3R-MoSSe, 2D form, 2 layers by SCAN => computed smallest valence-to-conduction band gap at the same k-point 1.190 eV
orthorhombic molybdenum nickel boride(010) slab, 6.7 Å film by DFT-PBEsol => WF 5.05 eV
WReS4 (Cm) by DFT (LDA) => computed energy band gap 0.00 eV
CoAu (P4/mmm) by EAM (force field) => ΔH_mix from the Fm-3m end members Au and Co -42.88 meV per atom
Cu4Zr3Pd (Im-3m) by DFT (r2SCAN) (remark: doubtful: it includes the strain energy of another functional's geometry) => ΔHf -0.09 eV/atom
AuP2Tl (R3m, #160), neutral Au-on-P antisite (next to 1 Au and 3 Tl), 28-atom cell by DFT-PBEsol => mean density of states in a window of roughly ±0.4 eV centred on EF 0.501 states/eV per atom
indium(I) tetrafluoroborate (Pnma, #62), O-for-F substitution (site 3 of 3), 1 in 16 by DFT-PBE => mean dopant–nearest-neighbour distance 1.434 Å, ΔV/V (per-atom volumes) 0.864 %
NTiZr(100) slab (Pmn21, #31), 6.4 Å film by DFT-PBE => mean nearest-neighbor separation 2.045 Å, film thickness measured between the outermost atomic centers 4.716 Å, shortest interatomic distance 1.919 Å